HSE06-D3(BJ)//r2SCAN+rVV10 predicts that the etch step (*O)SiF3 + COF2(g) → *OCOF + SiF4(g) (COF2 breaking the last Si-O back bond; once the site has reacted with 1 HF) on α-quartz SiO₂(0001) with a geminal silanol density of 9.7 nm⁻² (simulation box with 1.44 nm² in-plane area) (remark: r2SCAN+rVV10 missed its lab check on barriers; includes a rearrangement after desorption) has a max(E_later − E_earlier) over all pairs of states on the reaction pathway, desorption included of 3.04 eV.
HSE06 on r2SCAN geometries predicts that an O atom (bonded to 3 In and 1 Ga; 3.94 Å from the defect) at an O vacancy holding one H (charge -1; as H on metal; the missing O was bonded to 2 In and 1 Ga; nearest metals In at 1.4 Å, In at 1.9 Å, Ga at 2.2 Å, In at 3.4 Å and In at 3.4 Å) in amorphous In-Ga oxide (In:Ga = 2:1) (remark: such values missed their lab check; a learned potential made the glass; metals trap two of the electrons, and in HSE06 such forms are almost never as stable as charge +1) has a C_Q(¹⁷O) of -2.06 MHz.
rev-vdW-DF2 gives a single carbon solute atom on a substitutional site 4.4 Å below the (101̄1) surface of ruthenium (off-site relaxation of C) a height h of C above the top atoms of the bare surface of -4.17 Å, a C displacement from the ideal lattice site of 1.61 Å, a nearest-neighbor C–Ru distance of 1.98 Å, a net charge on carbon (Bader partitioning) of -0.68 e and a maximum host-atom displacement of 0.10 Å.
a collision-limit estimate on r2SCAN-D4//PBE0-D3(BJ) with Lindemann falloff predicts that the gas-phase reaction Al(C2H5)2Cp → Al(C2H5)(CH2)Cp + CH3 (remark: not checked against measurements) has a log10(k_max / s⁻¹) at 300 °C in 100 Pa N₂, with k_max an upper bound on the rate constant of -9.3.
r2SCAN+rVV10 predicts that trisilylamine adsorbed on Si0.5Ge0.5(100)-(2×1), with one H on each dimer atom (molecularly adsorbed at 0.82 per nm²) (remark: one random arrangement of the alloy) has a Bader net charge on the adsorbed molecule or its fragments of -0.02 e and a VL shift upon adsorption of -0.01 eV.
r2SCAN+rVV10 gives the band of the O-H stretch of hydrogen-bonded OH bonded to two Al (7 modes per cell) on hydroxylated α-Al2O3(0001), with 15.3 bridging OH per nm² (1.4 nm² cell) (remark: such values missed their lab check in r2SCAN+rVV10; rough for a hydrogen-bonded group) a band position with Morse anharmonic correction of 3369 cm^-1.
ωB97M-V//ωB97X-D3(BJ) predicts that SiF₂ClI⁻(g) → SiF₂I⁻(g) + Cl(g) (remark: not checked against measurements) has a ΔE of dissociation at 0 K of 2.81 eV.
r2SCAN-D4/SMD//B3LYP-D4 with no outer waters predicts that the aqueous conversion of [VO2(H2PO4)(OH)]⁻ (tetrahedral, singlet, ligand bound by 1 phosphoryl O, protonated at phosphoryl O ×2) to [VO(HPO4)(OH)2]⁻ (square pyramidal, singlet, ligand bound by 2 phosphoryl O, protonated at phosphoryl O) (balanced by liquid water; ligand, in any protonation state: phosphate) (remark: not checked against measurements) has a ΔG° at 25 °C of 6.2 kJ mol⁻¹.
HSE06-D3(BJ)//r2SCAN+rVV10 predicts that the reaction SiH2* → Si* + H2(g) (elimination from an adsorbed fragment; the group's H leaves with one of its own H atoms) bridging the two atoms of one dimer (Ge and Ge) on otherwise clean Ge(001)-2×1 (2.56 nm² cell) (remark: not checked against measurements) has a reaction energy to the separated products of 1.36 eV, a reaction energy ΔE before by-product desorption, products adsorbed of 1.28 eV and a desorption energy E_des (gaseous product) of 0.08 eV.
LAK on r2SCAN geometries gives an O atom (bonded to 1 In, 2 Ga and 1 Zn; 2.70 Å from the defect) at interstitial H (charge -1; as H on metal; nearest metals Ga at 1.6 Å, Zn at 2.1 Å, Ga at 2.6 Å, Zn at 2.7 Å and Ga at 3.1 Å) in amorphous InGaZnO_x (In/Ga/Zn molar ratio 1/1/2) (remark: such values missed their lab check; a learned potential made the glass; usually not the lowest form at this charge) a C_Q(¹⁷O) of 1.97 MHz.
B2GP-PLYP-D3(BJ)//ωB97X-D3(BJ) predicts that the gas-phase dissociative ionization e⁻ + Rh(C5Me5)(CO) → Rh(CO) + C5Me5⁺ + 2 e⁻ (remark: not checked against measurements; a ground state's spin is unsure) has a 0 K thermochemical threshold energy of 10.02 eV.
CCSD(T)//ωB97X-D3(BJ) predicts that the gas-phase dissociative electron attachment e⁻ + TeF2 → TeF + F⁻ (remark: not checked against measurements) has a 0 K thermochemical threshold energy of 0.36 eV.
RPBE on r2SCAN geometries gives glide on (0001) with slip vector 1/3[112̄0] in zirconium diboride (ZrB₂) (P6/mmm, #191) (interplanar spacing 1.78 Å at the slip plane) (remark: not checked against measurements) a γ_usf with in-plane atomic positions held fixed and relaxation along the plane normal of 3239 mJ/m².
optB88-vdW on rev-vdW-DF2 geometries gives an ordered monolayer of the thiol C6H6S (R-SH → RS* + H*, R = phenyl, H* on a surface anion) on bare Cu2O(111) (3.23 molecules per nm², 1 per cell) (remark: not checked against measurements; a non-stoichiometric surface may be more stable; includes a rearrangement of the surface) a reaction energy per molecule relative to the uncoated surface and gas-phase molecules (negative = favorable) of -2.28 eV.
LAK on r2SCAN geometries gives an O atom (bonded to 1 In, 1 Ga and 1 Zn; 2.87 Å from the defect) at an O vacancy holding one H (charge +1; as H on metal; the missing O was bonded to 1 In and 3 Zn; nearest metals Zn at 2.0 Å, In at 2.1 Å, Zn at 2.4 Å, Zn at 2.5 Å and Zn at 3.4 Å) in amorphous InGaZnO_x (In/Ga/Zn molar ratio 3/1/2) (remark: such values missed their lab check; a learned potential made the glass) a C_Q(¹⁷O) of 4.97 MHz.
a collision-limit estimate on r2SCAN-D4//PBE0-D3(BJ) gives the gas-phase reaction Ta(NEt)(OMe)3 → Ta(NEt)(OMe)2 + OMe (remark: not checked against measurements) a log10(k∞,max/s⁻¹) at 200 °C of -30.3, a log10(k∞,max/s⁻¹) at 300 °C of -21.5 and a log10(k∞,max/s⁻¹) at 400 °C of -15.4.